First-principles data

LDA run on calcium peroxide (#71) finished: min. optical phonon freq. at Γ (imag. as negative) = 238.4 1/cm, ⟨ε∞⟩ = 3.357, zero-frequency electronic refractive index (directional average) = 1.832; vs measured: CaO2 (tetragonal, I4/mmm): refractive index 1.895 (at 589 nm)
revPBE0+SOC run on ordered GaP₀.₅Sb₀.₅ (#160) finished: mean atomic volume = 24.8 Å3/atom
vdW-DF3-opt1 run on Au₂GeS₃ (#9) finished: mean atomic volume = 21.7 Å3/atom
PBEsol+DMFT run on Nb2Ta2CN3 (P3m1) finished: calculated bandgap = 0.00 eV
PBEsol run on FrCs₃Br₄Cl₄ (#38) finished: density = 3.702 g/cm³, avg. NN distance rNN = 2.879 Å, cell parameter a = 6.745 Å, cell length b = 6.744 Å, cell length c = 21.36 Å, average distance between Fr and its 5 nearest neighbours = 3.472 Å
r2SCAN run on PtAu₂Al (#140) finished: near-Fermi-level density of states (DOS, window half-width ≈ 0.4 eV) = 0.361 states/eV per atom
PET-OMat-S (machine-learned potential) run on hcp Ag (P63/mmc) (remark: without LO-TO splitting) finished: highest phonon wavenumber at q = 0 (without LO–TO splitting) = 158 1/cm
PET-OMat-S (machine-learned potential) run on TaIrPtZn (#119) finished: mean atomic volume = 15.3 Å3/atom